When the 119Sn Mössbauer resonance in tetragonal LaFeSn3 in I4mm, no. 107 is calculated with r2SCAN, the mean isomer shift against CaSnO3 or SnO2 is 2.14 mm/s.

We ran r2SCAN on the 119Sn Mössbauer spectrum of Ba2Rh3PdSn4 in P-4m2 and found that its mean isomer shift against CaSnO3 or SnO2 is 1.85 mm/s.

When the 119Sn Mössbauer resonance in monoclinic La3Al2Sn4 in C2/m, no. 12 is calculated with r2SCAN, the mean isomer shift against CaSnO3 or SnO2 is 1.92 mm/s.

When the 119Sn Mössbauer resonance in orthorhombic ordered SnTe0.75Se0.25 in Cmmm, no. 65 is calculated with r²SCAN+rVV10, the mean isomer shift against CaSnO3 or SnO2 is 3.54 mm/s.

We ran r²SCAN+rVV10 on the 119Sn Mössbauer resonance in triclinic Sn3(P2O7)2 in P-1, no. 2 and found that its mean isomer shift against CaSnO3 or SnO2 is 2.25 mm/s.

When the 119Sn Mössbauer resonance in monoclinic Ag2Sn3Br8 in C2/m, no. 12 is calculated with r²SCAN+rVV10, the mean isomer shift against CaSnO3 or SnO2 is 4.24 mm/s.

When the 119Sn Mössbauer resonance in monoclinic Ni5Sn3 in C2/c, no. 15 is calculated with r2SCAN, the mean isomer shift against CaSnO3 or SnO2 is 1.54 mm/s.

We ran r2SCAN on the 119Sn Mössbauer resonance in tetragonal SrIr2Sn2 in P4/nmm, no. 129 and found that its mean isomer shift against CaSnO3 or SnO2 is 1.58 mm/s.

We ran r2SCAN on the 119Sn Mössbauer resonance in tetragonal SrIr4Sn6 in I-42m, no. 121 and found that its mean isomer shift against CaSnO3 or SnO2 is 1.77 mm/s.

We ran r2SCAN on the 119Sn Mössbauer resonance in monoclinic Au2GaSn8 in C2/m, no. 12 and found that its mean isomer shift against CaSnO3 or SnO2 is 2.62 mm/s.

When the 119Sn Mössbauer spectrum of Sn3As4 in C2/m is calculated with r²SCAN+rVV10, the mean isomer shift against CaSnO3 or SnO2 is 2.35 mm/s.

When the 119Sn Mössbauer resonance in tetragonal Ba2Ir3CuSn4 in P-4m2, no. 115 is calculated with r2SCAN, the mean isomer shift against CaSnO3 or SnO2 is 1.75 mm/s.

When the 119Sn Mössbauer resonance in orthorhombic La3Pd6Sn5 in Pmmn, no. 59 is calculated with r2SCAN, the mean isomer shift against CaSnO3 or SnO2 is 1.84 mm/s.

When the 119Sn Mössbauer resonance in orthorhombic Ho6Ni2Sn in Immm, no. 71 is calculated with r2SCAN, the mean isomer shift against CaSnO3 or SnO2 is 1.79 mm/s.

When the 119Sn Mössbauer resonance in orthorhombic Sc3Cu4Sn4 in Immm, no. 71 is calculated with r2SCAN, the mean isomer shift against CaSnO3 or SnO2 is 1.65 mm/s.

We ran r2SCAN on the 119Sn Mössbauer resonance in tetragonal Ca2Pt4ZnSn3 in P-4m2, no. 115 and found that its mean isomer shift against CaSnO3 or SnO2 is 1.61 mm/s.

We ran r2SCAN on the 119Sn Mössbauer resonance in tetragonal TiPd15Sn4 in P4/mmm, no. 123 and found that its mean isomer shift against CaSnO3 or SnO2 is 1.70 mm/s.

When the 119Sn Mössbauer resonance in orthorhombic La2In3Sn3 in Pmmm, no. 47 is calculated with r2SCAN, the mean isomer shift against CaSnO3 or SnO2 is 2.41 mm/s.

When the 119Sn Mössbauer spectrum of YPd4Sn6 in I-42m is calculated with r2SCAN, the mean isomer shift against CaSnO3 or SnO2 is 2.11 mm/s.

When the 119Sn Mössbauer resonance in tetragonal Sr2Rh4Sn3As in P-4m2, no. 115 is calculated with r2SCAN, the mean isomer shift against CaSnO3 or SnO2 is 1.77 mm/s.

When the 119Sn Mössbauer resonance in monoclinic BiMnSn2Te5 in P21, no. 4 is calculated with r²SCAN+rVV10, the mean isomer shift against CaSnO3 or SnO2 is 3.38 mm/s.

When the 119Sn Mössbauer resonance in monoclinic CaMgSn2Se4 in P2/m, no. 10 is calculated with r²SCAN+rVV10, the mean isomer shift against CaSnO3 or SnO2 is 3.99 mm/s.

When the 119Sn Mössbauer spectrum of Yb3Cu6Sn5 in Immm is calculated with r2SCAN, the mean isomer shift against CaSnO3 or SnO2 is 1.79 mm/s.

When the 119Sn Mössbauer resonance in monoclinic ordered SnSe0.5S0.5 in P21/m, no. 11 is calculated with r²SCAN+rVV10, the mean isomer shift against CaSnO3 or SnO2 is 3.28 mm/s.